Task: estimate the BEEF-vdW on rev-vdW-DF2 geometries result for an ordered monolayer of the thiol C2H6S (R-SH → RS* + ½ H2, R = ethyl) on adsorbate-free Ni(111) surface (5.5 molecules/nm², 2 per cell) (remark: not checked against measurements).
Answer: reaction energy per molecule (from the uncoated surface and the gas, negative if favourable) -1.27 eV and work function of the uncoated surface 5.28 eV

Q: What does PBEsol + defect scattering theory give for a substitutional Pd atom (Pd_Ir) in Ir (space group No. 225) (remark: spin-orbit coupling would change it)?
A: The residual resistivity in the dilute limit is 1.45 μΩ cm per at.%.

Task: estimate the LDA result for TiO2:In,Ta (rutile, 4 In_Ti + 4 Ta_Ti in 8 f.u.) (lowest arrangement found, stress-free, space group P-421m, the ideal rutile cell's axes a ≤ b, single domain at 0 K and fixed strain) (remark: the same calculation in r2SCAN+rVV10 missed its lab check; undoped rutile TiO2 comes out much too soft).
Answer: permittivity between fields of ±1 MV/cm (along b) 30.8, polarization induced by 1 MV/cm (along b) 2.63 μC/cm² and energy density stored at 1 MV/cm (along b) 1.32 J/cm³

Q: What does r2SCAN+rVV10 give for polar o-HfO2 with 3.12% of the cations replaced by Sr and 1.56% of the O sites left vacant as compensation (in-plane lattice fixed to the polar phase's (001) plane at -3% biaxial strain, most stable orientation of this phase, one Hf31SrO63 special quasirandom structure) (remark: not checked against measurements)?
A: The shortest edge of the pseudocubic cell is 4.872 Å, the middle edge of the pseudocubic cell is 5.086 Å and the longest edge of the pseudocubic cell is 5.300 Å.

Task: estimate the ωB97X-D3(BJ) result for gaseous MoOCl⁻ (triplet, anion of: chlorooxomolybdenum) (remark: a ground state's spin is unsure).
Answer: zero-point energy 0.090 eV

Q: What does r2SCAN ΔSCF on r2SCAN+rVV10 geometries give for a surface Al atom (bonded to 6 Ni and 3 Al, and to O and C of the adsorbate; 0.1 Å above the adsorbate-free surface's top heavy atom; one of 2 alike) beside intact adsorbed Mo(CO)6 on bare NiAl(110) (coverage 1.08 per nm²) (remark: its lab check passed, but had no case like this; at best metastable, as a reacted form is lower)?
A: The core-level Al 2p3/2 binding-energy shift (relative to the substrate's own line) is 0.58 eV, the initial-state part of the Al 2p3/2 shift (relative to the substrate's own line) is 0.62 eV and the final-state (screening) part of the Al 2p3/2 shift (relative to the substrate's own line) is -0.04 eV.

Q: What does B2GP-PLYP-D3(BJ)//ωB97X-D3(BJ) give for the gas-phase dissociation AlMe(dmae) → AlMe + dmae (dmae: 2-dimethylaminoethoxo) (remark: not checked against measurements)?
A: The bond dissociation energy at 0 K is 4.20 eV.

Q: What does HSE06 give for N on O's site next to Si on Hf's site in monoclinic HfO2 (space group P21/c) (charge +2, spin 1/2, on the O site with 3 Hf at a mean 2.08 Å, about C1 symmetry)?
A: The net spin on all the Hf atoms is 0.00 electrons, the net spin on all the N atoms is 0.74 electrons, the net spin on all the O atoms is 0.26 electrons and the net spin on all the Si atoms is 0.00 electrons.

Task: estimate the ωB97M-V//PBE0-D3(BJ) result for the gas-phase reaction PtMe2(cod) + HF → PtMeF(cod) + CH4 (cod: 1,5-cyclooctadiene) (remark: not checked against measurements).
Answer: reaction enthalpy at 298 K -47.2 kJ/mol, Gibbs energy of reaction at 298 K and 1 bar -48 kJ/mol, Gibbs energy of reaction at 500 K and 1 bar -48 kJ/mol and Gibbs energy of reaction at 700 K and 1 bar -47 kJ/mol

Task: estimate the HSE06 on r2SCAN+rVV10 geometries result for polar orthorhombic (Pca21) Hf0.5Zr0.5O2 with Gd on 3.12% of the cation sites and F on 1.56% of the anion sites (cell relaxed to zero stress, single Zr16Hf15GdO63F SQS, all units switched together via the tetragonal structure) (remark: 4f levels left out).
Answer: calculated band gap (at the transition state) 5.97 eV

Task: estimate the r2SCAN+rVV10//rev-vdW-DF2 result for the heterogeneous reaction Co(CO)4(gas) + SiH2Cl2(gas) → CoSi(solid) + 4 CO(gas) + 2 HCl(gas) (remark: this method missed its lab check, putting depositions too far uphill).
Answer: electronic reaction energy 2.92 eV, reaction free energy with each gas at 1 bar (200 °C) 0.28 eV, reaction free energy with each gas at 1 bar (300 °C) -0.22 eV and reaction free energy with each gas at 1 bar (400 °C) -0.72 eV

Q: What does r2SCAN+rVV10 give for polar orthorhombic (Pca21) ZrO2 with 6.25% Ge on the cation sites, the dopants filling adjacent cation planes in turn, normal to the b axis (Zr30Ge2O64 cell at zero stress, coherent polarization reversal in which polar layers become spacers and vice versa)?
A: The volume per cation site (at the transition state) is 33.87 Å³ and the calculated band gap (at the transition state) is 4.53 eV.